Calculated properties

When Ge2SbO6 (C2/c) is calculated with r²SCAN, the elastic constant (C44) is 11.9 GPa, the elastic constant (C55) is 32.3 GPa, the elastic constant (C66) is 51.5 GPa, the elastic constant (C15) is 2.2 GPa, the elastic constant (C25) is 4.6 GPa and the elastic constant (C35) is 6.5 GPa.

We ran r²SCAN on MgCu3Si2 (Immm) and found that its plasma frequency is 5.53 eV, its rms Fermi velocity is 7.71 ×10⁵ m/s, its resistivity times mean free path is 12.8 ×10⁻¹⁶ Ω m², its lowest plasma frequency is 4.95 eV, its highest plasma frequency is 6.43 eV and its resistivity times mean free path along best axis is 9.62 ×10⁻¹⁶ Ω m².